monoclinic ZrTi$_2$Ni$_2$Pd$_2$As$_4$ [Pm] / r2SCAN / volume per atom: 16.1 A^3/atom
orthorhombic Nb$_3$Fe$_4$B$_7$ [Cmcm] / r2SCAN / volume per atom: 9.4 A^3/atom
triclinic CuZn$_4$(TeO$_3$)$_4$Cl$_2$ [P$\bar{1}$] / r2SCAN / volume per atom: 16.3 A^3/atom
MgScNpO6 [P-31c] / r2SCAN / volume per atom: 12.1 A^3/atom
trigonal SrSn$_2$Te$_3$ [P$\bar{3}$m1] / r²SCAN+rVV10 / volume per atom: 33.9 A^3/atom
orthorhombic BaPtS$_2$ [Cmcm] / r²SCAN+rVV10 / volume per atom: 25.4 A^3/atom
cubic HfZrNiRh [F$\bar{4}$3m] / r2SCAN / volume per atom: 16.8 A^3/atom
orthorhombic Sr$_2$Pt$_3$Al$_5$ [Cmc2$_1$] / r2SCAN / volume per atom: 19.8 A^3/atom
Fr2HfS3 [Cmcm] / r²SCAN+rVV10 / volume per atom: 34.0 A^3/atom
trigonal LaScZn$_2$In$_2$ [P3m1] / r2SCAN / volume per atom: 22.9 A^3/atom
tetragonal NiAlCrO$_4$ [P4$_1$] / r²SCAN+U / volume per atom: 9.9 A^3/atom
trigonal ScInTeO$_6$ [P312] / r2SCAN / volume per atom: 12.1 A^3/atom
tetragonal Li$_3$SbS$_4$ [I$\bar{4}$2m] / r2SCAN / volume per atom: 21.8 A^3/atom
monoclinic V$_5$Ru$_6$Ge [P2/m] / r2SCAN / volume per atom: 13.4 A^3/atom
AgTa4S8 [P63/mmc] / r2SCAN / volume per atom: 20.0 A^3/atom
orthorhombic RbU$_2$Se$_5$ [Immm] / r²SCAN+rVV10 / volume per atom: 28.3 A^3/atom
orthorhombic ScAgInSn [Pmmm] / r2SCAN / volume per atom: 21.2 A^3/atom
monoclinic Th$_2$PaN$_3$ [C2/m] / r2SCAN / volume per atom: 16.5 A^3/atom
rhombohedral ScTiNi$_2$Sn$_2$ [R3m] / r2SCAN / volume per atom: 18.2 A^3/atom
Tl6WO12 [R-3] / r2SCAN / volume per atom: 13.6 A^3/atom
orthorhombic Cd$_2$UTcO$_8$ [Cmmm] / r2SCAN / volume per atom: 13.3 A^3/atom
tetragonal Ti$_2$Ir$_6$B [P4/mmm] / r2SCAN / volume per atom: 13.8 A^3/atom
monoclinic Cr$_2$Ge$_2$O$_7$ [C2/m] / r²SCAN+U / volume per atom: 11.4 A^3/atom
hexagonal ZrNb$_2$AlB$_8$ [P6/mmm] / r2SCAN / volume per atom: 9.3 A^3/atom